DFT results

When free carriers (electrons) in Ag2 Cd1 Se1 Si1 Te3 [Cm, #8] is calculated with HSE06 + spin-orbit coupling, the Seebeck coefficient α for a doping density of 1e+18/cm³ at 300 K is -230 uV/K, the Seebeck coefficient α for a doping density of 1e+19/cm³ at 300 K is -82 uV/K and the Seebeck coefficient α for a doping density of 1e+20/cm³ at 300 K is -44 uV/K. When free carriers (electrons) in Ba2 Ca1 O3 [P-3m1, #164] is calculated with HSE06 + spin-orbit coupling, the Seebeck coefficient α for a doping density of 1e+18/cm³ at 300 K is -520 uV/K, the Seebeck coefficient α for a doping density of 1e+19/cm³ at 300 K is -324 uV/K, the Seebeck coefficient α for a doping density of 1e+20/cm³ at 300 K is -144 uV/K and the Seebeck coefficient α for a doping density of 1e+21/cm³ at 300 K is -37 uV/K. When holes in magnesium metastannate [I4/mcm, #140] is calculated with HSE06 + spin-orbit coupling, the Seebeck coefficient α for a doping density of 1e+18/cm³ at 300 K is 807 uV/K, the Seebeck coefficient α for a doping density of 1e+19/cm³ at 300 K is 609 uV/K, the Seebeck coefficient α for a doping density of 1e+20/cm³ at 300 K is 411 uV/K and the Seebeck coefficient α for a doping density of 1e+21/cm³ at 300 K is 215 uV/K. We ran r²SCAN + spin-orbit coupling on electrons in CsH2PO2 [Pnma] and found that its Seebeck coefficient α for a doping density of 1e+18/cm³ at 300 K is -625 uV/K, its Seebeck coefficient α for a doping density of 1e+19/cm³ at 300 K is -427 uV/K, its Seebeck coefficient α for a doping density of 1e+20/cm³ at 300 K is -234 uV/K and its Seebeck coefficient α for a doping density of 1e+21/cm³ at 300 K is -71 uV/K. We ran r²SCAN + spin-orbit coupling on holes in As2 Cu1 Ga3 Se2 [P-4m2, #115] (remark: The undoped crystal's own electrons and holes change the coefficient by 10 μV/K or more up to 10¹⁹ per cm³ at 600 K and up to 10²⁰ at 900 K, and the second set's often at heavier doping and lower temperature too. Those values, of which some even have their sign reversed, hang on the gap, and on giving electrons and holes the same relaxation time. r2SCAN usually makes a gap too narrow. HSE06 gives these bands a gap of 0.91 eV) and found that its Seebeck coefficient α for a doping density of 1e+18/cm³ at 300 K is 506 uV/K, its Seebeck coefficient α for a doping density of 1e+19/cm³ at 300 K is 319 uV/K, its Seebeck coefficient α for a doping density of 1e+20/cm³ at 300 K is 157 uV/K and its Seebeck coefficient α for a doping density of 1e+21/cm³ at 300 K is 59 uV/K. When holes in Pt4 Sb4 Ti2 Zr1 [I-42m, #121] is calculated with r²SCAN + spin-orbit coupling (remark: The undoped crystal's own electrons and holes change the coefficient by 10 μV/K or more up to 10¹⁹ per cm³ at 900 K, and the second set's often at heavier doping and lower temperature too. Those values hang on the gap, and on giving electrons and holes the same relaxation time. HSE06 gives these bands a gap of 1.40 eV), the Seebeck coefficient α for a doping density of 1e+18/cm³ at 300 K is 583 uV/K, the Seebeck coefficient α for a doping density of 1e+19/cm³ at 300 K is 387 uV/K, the Seebeck coefficient α for a doping density of 1e+20/cm³ at 300 K is 209 uV/K and the Seebeck coefficient α for a doping density of 1e+21/cm³ at 300 K is 88 uV/K. When holes in NdRh3C [Pm-3m] is calculated with r²SCAN + spin-orbit coupling (remark: The undoped crystal's own electrons and holes change the coefficient by 10 μV/K or more up to 10²¹ per cm³ at 300 K, up to 10²¹ at 600 K and up to 10²¹ at 900 K, and the second set's often at heavier doping and lower temperature too. Those values, of which some even have their sign reversed, hang on the overlap, and on giving electrons and holes the same relaxation time. r2SCAN can close a real gap. In the DFT code and without spin-orbit coupling, HSE06 gives these bands no gap), the Seebeck coefficient α for a doping density of 1e+18/cm³ at 300 K is -7 uV/K, the Seebeck coefficient α for a doping density of 1e+19/cm³ at 300 K is -7 uV/K, the Seebeck coefficient α for a doping density of 1e+20/cm³ at 300 K is -7 uV/K and the Seebeck coefficient α for a doping density of 1e+21/cm³ at 300 K is -4 uV/K. We ran HSE06 + spin-orbit coupling on electrons in Cu2Ga2Te3Se [C2] and found that its Seebeck coefficient α for a doping density of 1e+18/cm³ at 300 K is -228 uV/K, its Seebeck coefficient α for a doping density of 1e+19/cm³ at 300 K is -114 uV/K and its Seebeck coefficient α for a doping density of 1e+20/cm³ at 300 K is -66 uV/K. When electrons in TmCuSn [P63/mmc] is calculated with r²SCAN + spin-orbit coupling (remark: The undoped crystal's own electrons and holes change the coefficient by 10 μV/K or more up to 10²¹ per cm³ at 300 K, up to 10²¹ at 600 K and up to 10²¹ at 900 K, and the second set's often at heavier doping and lower temperature too. Those values hang on the overlap, and on giving electrons and holes the same relaxation time. r2SCAN can close a real gap. In the DFT code and without spin-orbit coupling, HSE06 gives these bands no gap), the Seebeck coefficient α for a doping density of 1e+18/cm³ at 300 K is -2 uV/K, the Seebeck coefficient α for a doping density of 1e+19/cm³ at 300 K is -2 uV/K, the Seebeck coefficient α for a doping density of 1e+20/cm³ at 300 K is -2 uV/K and the Seebeck coefficient α for a doping density of 1e+21/cm³ at 300 K is -1 uV/K. When holes in Al4 O11 Y4 [P1, #1] is calculated with r²SCAN + spin-orbit coupling, the Seebeck coefficient α for a doping density of 1e+18/cm³ at 300 K is 575 uV/K, the Seebeck coefficient α for a doping density of 1e+19/cm³ at 300 K is 377 uV/K, the Seebeck coefficient α for a doping density of 1e+20/cm³ at 300 K is 182 uV/K and the Seebeck coefficient α for a doping density of 1e+21/cm³ at 300 K is 33 uV/K. When holes in Li2Ta4O11 [R-3c] is calculated with HSE06 + spin-orbit coupling, the Seebeck coefficient α for a doping density of 1e+18/cm³ at 300 K is 570 uV/K, the Seebeck coefficient α for a doping density of 1e+19/cm³ at 300 K is 374 uV/K, the Seebeck coefficient α for a doping density of 1e+20/cm³ at 300 K is 201 uV/K and the Seebeck coefficient α for a doping density of 1e+21/cm³ at 300 K is 94 uV/K. We ran HSE06 + spin-orbit coupling on holes in F1 O3 Sb1 Se1 [P2_1/m, #11] and found that its Seebeck coefficient α for a doping density of 1e+18/cm³ at 300 K is 630 uV/K, its Seebeck coefficient α for a doping density of 1e+19/cm³ at 300 K is 433 uV/K, its Seebeck coefficient α for a doping density of 1e+20/cm³ at 300 K is 244 uV/K and its Seebeck coefficient α for a doping density of 1e+21/cm³ at 300 K is 110 uV/K.